First-principles data

crystal	case	functional	remark	result
substitutional nitrogen impurity (N_O) in an amorphous oxide of Ga and Zn in the atomic ratio 1:1	site: O, original coordination: 2 Ga (1.86, 1.87 Å) + 1 Zn (1.93 Å), Fermi level: CBM, reference states: ½N2 and ½O2	HISS	a learned potential made the glass; not checked against measurements, and a related check on crystals missed; a single hole may be bound too weakly; one site in one model	ΔE_f (charge 0) 4.65 eV
O on tetragonal WSi2(112), Si-terminated and precovered with 14.5 O adatoms/nm²	surface cell area 1.24 nm²	r²SCAN+rVV10//rev-vdW-DF2	the same calculation in rev-vdW-DF2 missed its lab check on clean surfaces; the surface itself rearranges; the layer rearranges into a higher form than its reference, and a lower one may exist; the layer has a lower arrangement that the search missed; may include a further rebuilding of the surface	ΔE_form (ref. H2O(g) and H2(g)) -1.47 eV; ΔE_ads relative to the clean surface (positive = weaker adsorption) -0.40 eV
a Si vacancy near the interface of nitrided SiO2 on the polar faces of 4H-SiC	6.4 Å into the 4H-SiC from interface 2, the C face, (000-1), of 4H-SiC against nitrided SiO2, at a site bonded to 4 C, Fermi level at the VBM of 4H-SiC, against Si	HISS	one site in one model; not checked against measurements	ΔE_f, charge state -1 10.01 eV; ΔE_f, charge state -2 12.78 eV; ΔE_f, charge state -3 15.90 eV; ΔE_f, charge state -4 19.52 eV
CCCHCC on Al/Co-terminated CoAl(110) with 14.3 preadsorbed Al atoms/nm²	surface cell area 0.91 nm²	rev-vdW-DF2	this method missed its lab check on clean surfaces; the surface itself rearranges	ΔE_form (ref. CH4(g) and H2(g)) 7.99 eV; ΔE_ads relative to the clean surface (positive = weaker adsorption) 1.06 eV
CCHCH2CHCCHCO adsorbed on Pt(111)	-	rev-vdW-DF2	this method missed its lab check	formation energy referenced to gas-phase CH4, H2O and H2 6.87 eV
O_ad on the Si-terminated CoSi2(111) slab already carrying 9.9 N adatoms per nm²	surface cell area 1.12 nm²	r²SCAN+rVV10//rev-vdW-DF2	the same calculation in rev-vdW-DF2 missed its lab check on clean surfaces; the surface itself rearranges; an adsorbed state may be short-lived; may include a further rebuilding of the surface	ΔE_form (ref. H2O(g) and H2(g)) -1.51 eV; ΔE_ads relative to the clean surface (positive = weaker adsorption) -1.38 eV
interstitial H near the interface of Al2O3 on Ge(001)	0.5 Å into the amorphous Al2O3 from interface 2, the lower (001) face of Ge against Al2O3, bonded to 1 O at charge +1, bonded to 1 O at charge -1, Fermi level at the VBM of Ge, against H2 molecules	r2SCAN meta-GGA	one site in one model; not checked against measurements	ΔE_f, charge state +1 -0.57 eV; ΔE_f, charge state 0 0.87 eV
O interstitial near the amorphous Al2O3/amorphous InGa3Zn2O8 interface	host a-InGa3Zn2O8, depth from interface 1: 0.2 Å, bonded neighbors: 1 O at q = +2, 2 Ga and 2 Zn at q = -2, Fermi level: VBM of a-InGa3Zn2O8, reservoir: O2 molecules	HSE06 hybrid DFT	one site in one model; the defect moves or rebonds away from this site; not checked against measurements	ΔE_f, charge state 0 1.10 eV
SiH2CH3 adsorbed on Ru/Si-terminated CsCl-type RuSi(110) precovered with 3.1 PF3 per nm²	surface cell area 0.97 nm²	rev-vdW-DF2	this method missed its lab check on clean surfaces	formation energy referenced to gas-phase CH4, SiH4 and H2 -1.01 eV; ΔE_ads relative to the clean surface (positive = weaker adsorption) 0.16 eV
Ga-site vacancy close to the Al2SiO5/GaN(0001) interface	d = 6.1 Å into GaN from interface 1, the (0001) (Ga-polar) face of GaN against Al2SiO5, 4-fold N coordination, Fermi level at the GaN valence-band maximum, vs. α-Ga	HSE06 hybrid DFT	one site in one model; the defect moves or rebonds away from this site; not converged with the cell's size; an unsure charge correction; a hybrid's energy for a metal is a doubtful reference; not checked against measurements	ΔE_f, charge state +4 4.12 eV
interstitial Cl in amorphous In-Ga-Zn oxide (In:Ga:Zn = 1:3:6)	at a site where it rests at charge -1 as a chloride ion, with Cl bonded to In at 2.55 Å, Zn at 2.58 Å, Zn at 2.64 Å, Fermi level at the conduction band minimum, against ½Cl2	HSE06 (relaxed in HSE06)	a learned potential made the glass; not checked against measurements; one site in one model	ΔE_f (charge -1) -1.45 eV
Zr(CH3CH(CH2)CH3)Cl3 adsorbed on Al-terminated D023-ZrAl3(110)	-	RPBE//rev-vdW-DF2	the same calculation in rev-vdW-DF2 missed its lab check	formation energy relative to Zr(s), CH4(g), HCl(g) and H2(g) -1.72 eV
Ni(CH2CHCH2)Cp adsorbed on Ni/Si-terminated NiSi(111) precovered with 4.3 I per nm²	surface cell area 1.16 nm²	rev-vdW-DF2	this method missed its lab check on clean surfaces	formation energy relative to gaseous Ni(CH2CHCH2)Cp -0.85 eV
Ge on the Si site near the interface of Si4O5N2 on Si(001)	1.4 Å into the amorphous Si4O5N2 from interface 2, at a site bonded to 1 N + 3 O, Fermi level at the VBM of Si, against Ge and Si	r2SCAN meta-GGA	one site in one model; not checked against measurements	ΔE_f, charge state 0 3.40 eV
Ir(hfac) adsorbed on Ir(100)	hfac: hexafluoroacetylacetonate	RPBE//rev-vdW-DF2	the same calculation in rev-vdW-DF2 missed its lab check	formation energy relative to Ir(s), H2O(g), CH4(g), HF(g) and H2(g) 12.26 eV
oxygen vacancy near the a-HfO2/a-In2O3 interface	distance to interface 1 = 1.0 Å, in a-HfO2, neighbors 3 × Hf, 1 × In, E_F − E_VBM(a-In2O3) = 0, μ from the O2 molecule	r2SCAN meta-GGA	one site in one model; not converged with the cell's size; a lower structure may be missing; not checked against measurements	ΔE_f, charge state +2 0.75 eV
Cu(cyclo[CCHCHCHCH])(P(CH3)3) adsorbed on Al/Cu-terminated η2-CuAl(001) (axes b < c < a)	-	optB88-vdW//rev-vdW-DF2	the same calculation in rev-vdW-DF2 missed its lab check	formation energy relative to Cu(s), CH4(g), PH3(g) and H2(g) 5.35 eV
CHCC adsorbed on Al-terminated NiAl(100)	-	rev-vdW-DF2	this method missed its lab check	ΔE_form (ref. CH4(g) and H2(g)) 3.58 eV
O interstitial near the amorphous Al2O3/amorphous InGaZnO4 interface	3.0 Å into the amorphous InGaZnO4 from interface 2, bonded to 1 In + 1 O + 1 Zn at charge 0, bonded to 1 Al + 2 In + 1 Zn at charge -2, Fermi level at the VBM of amorphous InGaZnO4, against O2 molecules	HISS	one site in one model; not converged with the cell's size; its depth differs with its charge; not checked against measurements	ΔE_f, charge state -1 3.43 eV
CH2CH2OH adsorbed on Ru(0001) precovered with 2.0 CH2CHCHCH2 per nm²	1.02 nm² cell	optB88-vdW//rev-vdW-DF2	the same calculation in rev-vdW-DF2 missed its lab check on clean surfaces	formation energy referenced to gas-phase CH4, H2O and H2 1.42 eV; ΔE_ads relative to the clean surface (positive = weaker adsorption) 0.20 eV
SiH3_ad on the Si termination of tetragonal MoSi2(112) already bearing Cl adatoms at an areal density of 8.1 nm⁻²	surface cell area 1.24 nm²	rev-vdW-DF2	this method missed its lab check on clean surfaces; the surface itself rearranges; the layer rearranges into a higher form than its reference, and a lower one may exist; the layer has a lower arrangement that the search missed; may include a further rebuilding of the surface	ΔE_form (ref. SiH4(g) and H2(g)) 0.20 eV; ΔE_ads relative to the clean surface (positive = weaker adsorption) 0.98 eV
adsorbed H atom on H-precovered Rh(211), precoverage 11.2 × 10¹⁴ cm⁻²	surface cell area 1.07 nm²	RPBE//rev-vdW-DF2	the same calculation in rev-vdW-DF2 missed its lab check on clean surfaces	H2(g)-referenced formation energy -0.29 eV; ΔE_ads relative to the clean surface (positive = weaker adsorption) 0.14 eV
CH adsorbed on Al/Cu-terminated θ-CuAl2(101)	-	r²SCAN+rVV10//rev-vdW-DF2	the same calculation in rev-vdW-DF2 missed its lab check	ΔE_form (ref. CH4(g) and H2(g)) 1.73 eV
CH2CHCH on the Ni-terminated (100) surface of δ-Ni2Si (axes b < a < c) bearing 15.3 Si atoms per nm²	surface cell area 1.05 nm²	rev-vdW-DF2	this method missed its lab check on clean surfaces; the surface itself rearranges	ΔE_form (ref. CH4(g) and H2(g)) 2.34 eV; ΔE_ads relative to the clean surface (positive = weaker adsorption) -0.50 eV
O vacancy near the interface of monoclinic-phase ZrO2(001) on an amorphous SiO2 layer	0.6 Å into the amorphous SiO2 from interface 2, at a site bonded to 1 Si + 1 Zr, Fermi level at the VBM of monoclinic ZrO2, against O2 molecules	HISS	one site in one model; not checked against measurements	ΔE_f, charge state +1 2.02 eV; ΔE_f, charge state 0 5.92 eV; ΔE_f, charge state -1 11.60 eV; ΔE_f, charge state -2 17.97 eV
MoCl/Si-terminated Mo3Si(110) with an O precoverage of 5.9 nm⁻²	surface cell area 1.35 nm²	r²SCAN+rVV10//rev-vdW-DF2	the same calculation in rev-vdW-DF2 missed its lab check on clean surfaces	ΔE_f (vs. Mo(s), HCl(g), H2(g)) -1.08 eV; ΔE_ads relative to the clean surface (positive = weaker adsorption) -0.27 eV
oxygen vacancy near the a-HfO2/a-Al2O3 interface	d = 0.9 Å from interface 1 into a-HfO2, first shell 1 Al / 2 Hf, E_F = E_V (a-HfO2), μ ref. O2 molecule	HISS	one site in one model; a nearby site is lower; a lower state of another sort isn't counted; not checked against measurements	ΔE_f, charge state +1 3.01 eV
In vacancy near the interface of Al2O3 on In-terminated InP(001)	3.5 Å into the InP from interface 1, the upper cation-terminated (001) face of InP against Al2O3, at a site bonded to 4 P, Fermi level at the VBM of InP, against tetragonal In	r2SCAN meta-GGA	one site in one model; not checked against measurements	ΔE_f, charge state -2 5.21 eV; ΔE_f, charge state -3 6.05 eV
Hf(CpH)Cl adsorbed on Hf/N-terminated HfN(100)	-	RPBE//rev-vdW-DF2	the same calculation in rev-vdW-DF2 missed its lab check	formation energy relative to Hf(s), CH4(g), HCl(g) and H2(g) 4.30 eV
N at the O site near the SiO2-on-GaN polar-face interfaces	1.3 Å into the amorphous SiO2 from interface 1, the Ga face, (0001), of GaN against SiO2, at a site bonded to 1 Ga + 1 Si, Fermi level at the VBM of GaN, against N2 molecules and O2 molecules	HISS	one site in one model; not checked against measurements	ΔE_f, charge state +1 3.67 eV; ΔE_f, charge state 0 5.13 eV; ΔE_f, charge state -1 7.85 eV
C interstitial near the amorphous Al2O3/amorphous InGaZn4O7 interface	3.5 Å into the amorphous InGaZn4O7 from interface 2, bonded to 3 O at charge +4, bonded to 1 In + 2 O at charge +2, Fermi level at the VBM of amorphous InGaZn4O7, against graphite	r2SCAN meta-GGA	one site in one model; includes a wider rearrangement of the stack; not checked against measurements	ΔE_f, charge state +3 -0.52 eV; ΔE_f, charge state +2 -0.70 eV
silicon monovacancy near the interface of Si2N2O with the (001) face of silicon	distance to interface 1: 2.3 Å, within Si, site coordination: 4 Si, Fermi level: Si VBM, reference phase: Si	HSE06 hybrid DFT	one site in one model; a nearby site is lower; a lower state of another sort isn't counted; not converged with the cell's size; not checked against measurements	ΔE_f, charge state -2 5.79 eV